outward hopping of B at the Al termination of NiAl(100), 1.5 B atoms/nm², from its most stable site up to 2.15 Å deep to that on the surface by r²SCAN+rVV10 + harmonic transition-state theory on rescaled rev-vdW-DF2 geometries and vibrations (remark: not checked against measurements; a host atom moved far off its site; metastable, as a structure with a displaced host atom lies lower; the saddle leads to a state with a displaced host atom) -> log₁₀[k(200 °C)/s⁻¹] 8.7, log₁₀[k(300 °C)/s⁻¹] 9.5, log₁₀[k(400 °C)/s⁻¹] 10.0
amorphous In-Ga-Zn oxide (In:Ga:Zn = 1:1:2), O atom (bonded to 2 Ga and 1 Zn; 3.96 Å from the defect) at an O vacancy holding one H (charge -1; as H on metal; the missing O was bonded to 2 Ga and 1 Zn; nearest metals Ga at 1.5 Å, Ga at 1.7 Å, Zn at 2.1 Å, Zn at 3.2 Å and Zn at 3.4 Å) by LAK on r²SCAN geometries (remark: such values missed their lab check; a learned potential made the glass; metals trap two of the electrons, and in HSE06 such forms are almost never as stable as charge +1) -> C_Q(¹⁷O) 5.39 MHz